First-principles data

a Ge dangling bond (backed by two Ge and one O) with B in place of the Ge near the interface of HfO2 on Ge(001), 0.3 Å into the Ge from interface 2, the lower (001) face of Ge against HfO2 by r²SCAN (remark: one site in one model; not checked against measurements) -> passivation reaction energy (negative if exothermic) exchanging atoms with α-rhombohedral B and Ge (Fermi level at mid-gap of Ge) 0.22 eV